With r²SCAN, we obtain for the (10-10) surface of MnSn in P6/mmm (7.7 Å film) a specific surface energy of 0.88 J m⁻².
Calculations on the (100) surface of Ca3HfZr2N6 in C2/m (7.0 Å film) with PBEsol yield a specific surface energy of 1.08 J m⁻².
With PBEsol, we obtain for the (110) face of Ga2GeS in No. 122 (4.0 Å thick) a specific surface energy of 0.50 J m⁻².
With r²SCAN, we obtain for the (10-10) face of Bi2AsTe in No. 166 (6.5 Å thick) a specific surface energy of 0.36 J m⁻².